{"compound": "tetragonal Cd2In2Mg4Te", "space_group": "No. 139", "method": "r²SCAN, for the best-conducting or the mean polarisation", "energy ħω_pl of the lowest plasma resonance (highest-conductivity or mean polarisation) [eV]": 11.79}
{"compound": "Heusler LiPd2Si", "method": "r²SCAN, for the best-conducting or the mean polarisation", "energy ħω_pl of the lowest plasma resonance (highest-conductivity or mean polarisation) [eV]": 18.00}
{"compound": "hexagonal Hg3I", "space_group": "No. 189", "method": "r²SCAN+rVV10, for the best-conducting or the mean polarisation", "remark": "above a zero of ε1 at 4.26 eV that is too damped to count", "energy ħω_pl of the lowest plasma resonance (highest-conductivity or mean polarisation) [eV]": 5.77}
{"compound": "cubic AlIrSi", "space_group": "No. 216", "method": "r²SCAN, for the best-conducting or the mean polarisation", "remark": "above a zero of ε1 at 2.45 eV that is too damped to count", "energy ħω_pl of the lowest plasma resonance (highest-conductivity or mean polarisation) [eV]": 21.18}
{"compound": "tetragonal BaNi2P2", "space_group": "No. 139", "method": "r²SCAN+rVV10, for the best-conducting or the mean polarisation", "remark": "above a zero of ε1 at 1.94 eV that is too damped to count", "energy ħω_pl of the lowest plasma resonance (highest-conductivity or mean polarisation) [eV]": 13.06}
{"compound": "Na2TiNiH6", "space_group": "P4/mmm", "method": "r²SCAN+rVV10, for the best-conducting or the mean polarisation", "energy ħω_pl of the lowest plasma resonance (highest-conductivity or mean polarisation) [eV]": 8.59}
{"compound": "rhombohedral Ca2Mg17", "space_group": "No. 166", "system": "wavelength: 350, thickness: 10", "method": "PBEsol, for the best-conducting or the mean polarisation", "energy ħω_pl of the lowest plasma resonance (highest-conductivity or mean polarisation) [eV]": 10.21}
{"compound": "monoclinic TaTe3", "space_group": "No. 11", "method": "r²SCAN+rVV10, for the best-conducting or the mean polarisation", "energy ħω_pl of the lowest plasma resonance (highest-conductivity or mean polarisation) [eV]": 18.31}